compound	space group	theory	r2SCAN gap with the coupling [eV]	measured
CsNa2Cu3As2	R-3m	r2SCAN+SOC	0.50	-
LuBiO4	P2/c, no. 13	r2SCAN+SOC	0.94	-
C15H21NO3	P21	r2SCAN+SOC	3.41	-
KBe2F5	C2, no. 5	r2SCAN+SOC	8.34	-
NaCdCl3	R-3	r2SCAN+SOC	4.51	-
KF3	P212121, no. 19	r2SCAN+SOC	2.81	-
Fr2(OH)Br	P21/m, no. 11	r2SCAN+SOC	3.44	-
La2SiO5	P21/c	r2SCAN+SOC	4.98	optical gap = 4.94 eV (undoped, indirect-allowed Tauc plot, diffuse reflectance)
Na2SrCeO4	P2/m	r2SCAN+SOC	2.37	-
Pb4Zr2Ta2O13	P1	r2SCAN+SOC	2.14	-
BaPbBe2F8	C2/m	r2SCAN+SOC	5.47	-
Cs2LiRhCl6	P-3m1, no. 164	r2SCAN+SOC	2.06	-